First-principles data

Calculations on Ga2AlBP4 in P-42m (on the lattice of Ga2AlBAs4) with MS2 yield a calculated band gap of 1.3 eV.
Calculations on LaZnCu4 in F-43m with HSE06 yield a calculated band gap of 0.0 eV.
With DD-r²SCANH, we obtain for AlGa3Mg2O8 in R3m, rhombohedral a calculated band gap of 6.6 eV.
Calculations on Ag2GeSTe2 in Cmc2_1, orthorhombic (at a pressure of 3 GPa) with HSE06 yield a calculated band gap of 0.8 eV.
With HSE06, we obtain for ClO2Rb in Cmcm, orthorhombic (+5.4% shear, axes [001] and [100]) a calculated band gap of 4.3 eV.
With r²SCAN, we obtain for GaNRhSr2 in P4/mmm, tetragonal a calculated band gap of 0.0 eV.
Calculations on PdGe in P213 with HSE06 yield a calculated band gap of 0.0 eV.
Calculations on TlAsF6 in R-3 (+3% biaxial strain in the (11-20) plane) with GW (G0W0@PBEsol) yield a calculated band gap of 8.9 eV.